compound & space group & method & average surface energy of the equilibrium crystal shape from slabs relaxed with a machine-learned potential rather than DFT [J/m²] & fractional contribution of the dominant facet family to the Wulff surface area, using MLFF-relaxed rather than DFT-relaxed slabs [%] & flatness of the Wulff polyhedron based on surface slabs relaxed only with a machine-learned force field & equilibrium morphology elongation (slabs optimised with an ML potential, not with DFT) & ECS sphericity from MLFF-relaxed slabs without DFT relaxation \\
\hline
Mg3Zn2F10 & C2/m & a learned potential, on slabs that it relaxed and DFT didn't & 0.67 & 29 & 1.29 & 1.11 & 0.92 \\
BaAl2O4 & P6322 & a learned potential, on slabs that it relaxed and DFT didn't & 1.51 & 36 & 1.03 & 1 & 0.94 \\